When the reaction [C2H5O]* + MoO2Cl2 → Cl* + [C2H5O]MoO2Cl at a full inhibitor layer of ethanol (bound by EtOH + OH* → C2H5O* + H2O; 5.4 per nm²) on amorphous Al2O3 with 7.2×10¹⁴ OH/cm² (simulation cell cross-section 1.11 nm²) is calculated with optB88-vdW//r2SCAN+rVV10 (remark: not checked against measurements; one patch of a glass that a learned potential made; the separated products may be too high; the slab has a lower form), the reaction energy (from the separated reactants to the separated products) is 0.00 eV.

We ran PBE0-D3(BJ)//ωB97X-D3(BJ) on GeOI⁻ formation by electron attachment to gas-phase GeOI2 with loss of a neutral iodine atom (remark: not checked against measurements) and found that its thermochemical threshold energy at 0 K is -1.33 eV.